DFT results

At the r2SCAN level, Fe1 Ni2 in P-62m shows a DOS within ~0.4 eV of EF of 0.797 states/eV per atom, an electron spin polarization in an energy window around EF of -66.22 % and a maximum spin magnetic moment on a single atom of 3.020 μ_B.
According to PBEsol, Ru8GeSi7 in P4/mmm has a DOS within ~0.4 eV of EF of 0.171 states/eV per atom, a Voigt–Reuss–Hill shear modulus of 110.4 GPa, a Hill-averaged Young's modulus of 291.4 GPa, a second-order elastic constant C11 of 408.0 GPa, a second-order elastic constant C12 of 253.1 GPa and a second-order elastic constant C13 of 149.4 GPa.
According to r2SCAN, neutral H_i in Cu2 Sn1 Zr1 in P6_3/mmc (calculated in a cell of 32 atoms) has a DOS within ~0.4 eV of EF of 0.336 states/eV per atom.
According to AM05, an isolated sheet of Cu1 Ni1 S4 has a DOS within ~0.4 eV of EF of 0.420 states/eV per atom.
At the r2SCAN level, a neutral La vacancy in LaAg4Sn in F-43m (24-atom cell) shows a DOS within ~0.4 eV of EF of 0.297 states/eV per atom.
At the BEEF-vdW level, Al_Ge in Co1 Ge1 Ti1 in Pnma (substituted fraction x = 1/8) shows a DOS within ~0.4 eV of EF of 0.801 states/eV per atom.
According to r2SCAN, Co substituting for Fe in Mn2Fe2PtNi11 in P2/m (1 in 4) has a DOS within ~0.4 eV of EF of 0.593 states/eV per atom, an electron spin polarization in an energy window around EF of -49.96 %, a M_tot per cell of 42.44 μ_B and a maximum spin magnetic moment on a single atom of 3.675 μ_B.
At the PBEsol level, Fe substituting for Rh in Rh3Pt in Pm-3m (1 in 24) shows a DOS within ~0.4 eV of EF of 1.427 states/eV per atom, an electron spin polarization in an energy window around EF of 1.37 % and a maximum spin magnetic moment on a single atom of 2.876 μ_B.
According to HSE06, La8As5S3 in R-3m has a DOS within ~0.4 eV of EF of 0.269 states/eV per atom.
According to HSEsol, In1 Mg2 Rh3 in P4/mmm has a DOS within ~0.4 eV of EF of 0.298 states/eV per atom.
According to BLYP, neutral V_Ag (site 1 of 5) in Ag12 Mg1 Sn3 in P4/mmm (calculated in a cell of 32 atoms) has a DOS within ~0.4 eV of EF of 0.327 states/eV per atom.
According to r2SCAN+SOC, LaAu2ZnGa in F222 has a DOS within ~0.4 eV of EF of 0.556 states/eV per atom.
According to GAM, N_S in Cu1 Mn2 S4 in Fd-3m (12.5% N-doped) has a DOS within ~0.4 eV of EF of 0.386 states/eV per atom, an electron spin polarization in an energy window around EF of 40.99 %, a M_tot per cell of 12.82 μ_B and a maximum spin magnetic moment on a single atom of 3.388 μ_B.
According to PBEsol, Mo_Ti (site 4 of 4) in ordered Hf0.125Ti0.875N in C2/m (substituted fraction x = 1/21) has a DOS within ~0.4 eV of EF of 0.408 states/eV per atom.
At the r2SCAN level, RuPt5Ag4Cu4 in P1 shows a DOS within ~0.4 eV of EF of 0.601 states/eV per atom and a mixing energy relative to Pt3Ag2Cu2 and Ru3Ag2Cu2 in the C2/m structure of 9.643 meV atom⁻¹.
At the r2SCAN+D3(BJ)-ATM+SOC level, Ba2 Ga4 In3 Sn1 in P-4m2 shows a DOS within ~0.4 eV of EF of 0.312 states/eV per atom.
According to r2SCAN, Ba4 Ge8 In2 Pb1 Pt4 Sn1 in I4mm has a DOS within ~0.4 eV of EF of 0.350 states/eV per atom and a mixing energy relative to Ba2Pt2InSnGe4 and Ba2Pt2InPbGe4 in the P4mm structure of 0.018 meV atom⁻¹.
According to r2SCAN+SOC, Mg_Ag in Ag1 Ba5 in P4/mmm (substituted fraction x = 1/4) has a DOS within ~0.4 eV of EF of 1.391 states/eV per atom.
According to r2SCAN+rVV10, Ru substituting for In in AuIn2 in Fm-3m (6.25% Ru) has a DOS within ~0.4 eV of EF of 0.417 states/eV per atom.
At the r2SCAN+SOC level, Ti4Mo2CoNi in I4/mmm shows a DOS within ~0.4 eV of EF of 0.890 states/eV per atom and a mixing energy relative to Ti2MoNi and Ti2MoCo in the P4/mmm structure of 24.82 meV atom⁻¹.
At the HSE06 level, CuGeAsSe in R3m shows a DOS within ~0.4 eV of EF of 0.059 states/eV per atom.
According to LDA, Cl substituting for S (3-fold site) in V3Ag2SbS6 in P31m (1 in 18) has a DOS within ~0.4 eV of EF of 0.522 states/eV per atom.
At the r2SCAN level, C4 Hf8 N1 in R-3m (remark: doubtful: the average over energy may be far from the value at the Fermi level itself, and can even change the other way) shows a DOS within ~0.4 eV of EF of 0.336 states/eV per atom.
At the r2SCAN+SOC level, neutral In_Ti in Ag1 In3 Ti4 in I4/mmm (calculated in a cell of 32 atoms) shows a DOS within ~0.4 eV of EF of 0.909 states/eV per atom.